DFT results

bare (0001) surface of α-Al2O3, surface Al atom (bonded to 3 O, and to O of the adsorbate; 0.2 Å above the adsorbate-free surface's top heavy atom) beside reacted SiMe3(OMe) (split into C3H9OSi (on Al and O) and CH3 (on Al)), coverage 0.73 × 10¹⁴ cm⁻² | HSE06 ΔSCF on r²SCAN+rVV10 geometries (remark: its lab check passed, but had no case like this; other products may be lower) | Al 2p3/2 core-level shift with respect to the substrate line: -0.12 eV